Calculated properties

We ran r²SCAN on Ta6CN2 (P-31m) (ordering with P-31m symmetry, 67% of pairs unlike) and found that its average DOS within approximately ±0.4 eV of the Fermi level is 0.302 states/eV per atom and its ΔE vs. P312 order is 21.82 meV per atom.